Calculated properties

formula  system  functional  remark  ΔE_ads of the pre-reaction complex (negative when bound) [eV]  final-state energy with the by-product desorbed, referenced to the isolated reactants [eV]  energy of reaction with all products still adsorbed, relative to the isolated reactants [eV]  gaseous product desorption energy [eV]
OH-terminated α-cristobalite SiO2(101) with 4.9 OH nm⁻² as single silanols  reaction Ge-O-H* + ZrCl4 → Ge-O-ZrCl3* + HCl (next cycle's ligand exchange; following O-H* + GeCl4 → O-GeCl3* + HCl and then O-GeCl3* + H2O → O-GeCl2(OH)* + HCl and then O-GeCl2(OH)* + H2O → O-GeCl(OH)2* + HCl and then O-GeCl(OH)2* + H2O → O-Ge(OH)3* + HCl; the grafted Ge is bonded to one O of the surface), 1.63 nm² cell  HSE06-D3(BJ)//r2SCAN+rVV10 with a ωB97M-V cluster correction  not checked against measurements  -1.77  -0.49  -0.99  0.50